crystal; symmetry; system; method; theoretical lowest direct band-gap energy E_dir [eV]
Si2C3; I-4m2; +5.4% shear strain between [110] and [001]; DFT (PBE); 1.564